First-principles data

Si4CSnGe2 (No. 8) by HSE06 hybrid DFT (remark: doubtful: the cell and its end members may not have kept one structure) → excess enthalpy over a mechanical mixture of Cm Si4CGe3 and Cm Si4CSn3 72.93 meV/atom
ScHf3N4 (Pm-3m), neutral Hf vacancy, 32-atom cell, from the pure elements by HSE06 hybrid DFT (remark: doubtful: it includes the strain energy of another functional's geometry) → defect formation energy 2.63 eV
CaMg2PBi (No. 156), Ag incorporated on the Mg sublattice (AgMg) (4-fold site), 1 in 18 by HSE06 hybrid DFT → theoretical maximum gap around the Fermi energy 0.975 eV, theoretical E_gap (HOMO-LUMO) 0.000 eV
PtIn5(110) surface (No. 140), 10.5 Å film by HSE06 hybrid DFT → work function φ 4.01 eV
platinum monoboride(10-10) surface (No. 164), 13.3 Å film by MS-B86bl → DOS within ~0.2 eV of E_F 0.209 states/eV per atom
RbAuBr4 (P21/c), (001) surface, 4.4 Å film by HSE06 hybrid DFT → electron affinity χ 4.70 eV
Zr2TiN (No. 194) by HSE06 hybrid DFT (remark: doubtful: it includes the strain energy of another functional's geometry) → formation enthalpy -0.90 eV atom⁻¹
YInCu2Sn2S6 (No. 5) by DFT (PBEsol) → cell volume per atom 20.3 A^3/atom
Mg3RhCu2In3(10-10) surface (No. 189), 13.1 Å film by r2SCAN meta-GGA → ⟨d_NN⟩ 2.686 Å, distance between the top and bottom atomic planes of the slab 11.67 Å, shortest interatomic contact 2.616 Å
ZrSn4S7Se3 (No. 156), P incorporated on the Se sublattice (PSe) (site 1 of 3), 1 in 9 by HSE06+D3(BJ) → theoretical E_gap (HOMO-LUMO) 0.000 eV
BeP2 (C2/c), Pb substituting for P (site 1 of 5), 1 in 16 by r2SCAN meta-GGA (remark: doubtful) → energy of substitution 2.58 eV
Ir2Si (No. 62), Al incorporated on the Si sublattice (AlSi), 1 in 8 by MS1 (remark: doubtful: it includes the strain energy of another functional's geometry) → energy of substitution -0.52 eV
BaFe2H6 (P6/mmm), (10-11) surface, 9.2 Å film by HSE06 hybrid DFT → DOS within ~0.2 eV of E_F 0.060 states/eV per atom, electron spin polarization in an energy window around E_F 34.36 %, max. atomic spin moment m_s 2.874 μB
K3H2F (No. 139) by r²SCAN+rVV10 → theoretical maximum gap around the Fermi energy 4.369 eV, theoretical E_gap (HOMO-LUMO) 4.369 eV
copper zinc silicon selenide (No. 31), Ni incorporated on the Cu sublattice (NiCu), 1 in 8 by r2SCAN meta-GGA → cell spin magnetic moment 1 μB, max. atomic spin moment m_s 0.870 μB
Ti4CrGa3 (No. 139), vanadium incorporated on the Ti sublattice, 1 in 16 by r2SCAN meta-GGA → energy of substitution 0.82 eV
Ga4AlBP6 (No. 156), neutral Al antisite on the B site (AlB), 48-atom cell, from the pure elements by HSE06 hybrid DFT (remark: doubtful: it includes the strain energy of another functional's geometry) → defect formation energy -2.29 eV
Au6AgIn2Sb (No. 8), Sn incorporated on the In sublattice (SnIn) (10-fold site), 1 in 6 by HSE06 hybrid DFT (remark: doubtful: it includes the strain energy of another functional's geometry) → energy of substitution 0.40 eV
Sc5GeTe4(100) surface (No. 87), 13.7 Å film by DFT-LDA → theoretical electronic band gap 0.00 eV
ZrNbCGe(11-20) surface (No. 164), 6.5 Å film by HSE06 hybrid DFT → theoretical electronic band gap 0.00 eV
Mg4La2PtPd(010) surface (No. 38), 4.3 Å film by HISS (remark: doubtful) → DOS within ~0.2 eV of E_F 0.487 states/eV per atom
FeSb2 (Pnnm), (010) surface, 16.1 Å film by DFT (PBEsol) → γ_surf 1.23 J m-2
Ti3InN (No. 65), S incorporated on the N sublattice (SN), 1 in 6 by r2SCAN meta-GGA → energy of substitution 1.78 eV
CdHgZn2Te4 (I-4) by PET-OMat-S (machine-learned potential) → B_0 38 GPa
VNbW2O10 (P4mm) by DFT (PBEsol) (remark: doubtful: the moment doesn't fit the electron count, so bands are partly filled on this k-mesh) → DOS within ~0.4 eV of E_F 0.258 states/eV per atom, electron spin polarization in an energy window around E_F -3.92 %, max. atomic spin moment m_s 0.534 μB
3R-copper aluminum oxide by DD-RSH-CAM → theoretical maximum gap around the Fermi energy 4.548 eV, theoretical E_gap (HOMO-LUMO) 4.548 eV
Zn5Te2SSe2 (P1) by DFT (PBEsol) → density ρ 5.403 g/cm^3, ⟨d_NN⟩ 2.423 Å, a-axis length 5.749 Å, cell length b 7.037 Å, cell length c 7.039 Å, S–neighbour distance averaged over the 4 closest atoms 2.342 Å
Mg2Cu3Ga (No. 194), Li incorporated on the Ga sublattice (LiGa), 1 in 6 by r2SCAN meta-GGA → DOS within ~0.4 eV of E_F 0.282 states/eV per atom
CaBi2O6(11-20) surface (No. 162), 5.5 Å film by HISS → E_vac − E_VBM 9.08 eV
Cu3In7 (No. 229), neutral vacant Cu site (VCu), 40-atom cell, Cu-rich by DFT (PBEsol) → defect formation energy 0.07 eV
Cu2HgGeTe2S2 (No. 42) by SCAN → reflectivity at 589 nm 33.12 %, refractive index n (λ = 589 nm) 3.084, k (589 nm) 1.330, refractive index n (λ = 193 nm) 1.885, k (193 nm) 1.952
Ti2VO6 (No. 136), neutral H interstitial (H(i)), 36-atom cell, from the pure elements by r2SCAN meta-GGA → defect formation energy 1.30 eV